First-principles data

Heusler ScPd2Sn (Fm-3m), (110) surface, 4.6 Å film; DFT (PBEsol); E_vac − E_F 3.92 eV
Zr3TaSe8, phosphorus-for-selenium substitution (site 4 of 4) in a sheet, P doping level: 12.5%; DFT (PBEsol); E_vac − E_F 5.45 eV
Ti4In3 (P63/m), (10-11) surface, 7.8 Å film; DFT-LDA; E_vac − E_F 4.15 eV
Y6CSe5 (010) surface (C2/m, no. 12), d_slab = 11.9 Å; hybrid DFT (HSE06); E_vac − E_F 2.70 eV
Pt5Al (100) surface (C2/m, no. 12), d_slab = 22.9 Å; hybrid DFT (HSE06); E_vac − E_F 5.38 eV
CaNbO3 (Pnma), (001) surface, 5.5 Å film; DFT (r2SCAN); E_vac − E_F 2.54 eV
Sc4TiIn5 (110) surface (P4/mmm, no. 123), d_slab = 4.4 Å; DFT-LDA; E_vac − E_F 3.49 eV
CaMg4La5 (110) surface (P4/mmm, no. 123), d_slab = 5.6 Å; hybrid DFT (HSE06); E_vac − E_F 3.23 eV
Hf3Pt2PdZnIn2 (Amm2), (010) surface, 12.9 Å film; DFT (PBEsol); E_vac − E_F 4.33 eV
La3PSe2 (001) surface (Immm, no. 71), d_slab = 12.8 Å; DFT-LDA; E_vac − E_F 2.84 eV
VWAl (11-20) surface (P3m1, no. 156), d_slab = 6.5 Å; DFT (r2SCAN); E_vac − E_F 4.66 eV
Ni3AuZn2 (110) surface (P4/mmm, no. 123), d_slab = 5.9 Å; optPBE-vdW; E_vac − E_F 5.07 eV
YIr2O6 (P-31m), (11-20) surface, 10.4 Å film; DFT-LDA (remark: not the ground state; doubtful); E_vac − E_F 5.70 eV
Zr4AsN2S (11-20) surface (P-6m2, no. 187), d_slab = 6.8 Å; hybrid DFT (HSE06); E_vac − E_F 3.27 eV
CrPd2Au6 (010) surface (C2/m, no. 12), d_slab = 7.9 Å; TASK (remark: not the ground state); E_vac − E_F 4.54 eV
HfZr2C3 (10-10) surface (P-3m1, no. 164), d_slab = 8.5 Å; WC; E_vac − E_F 3.38 eV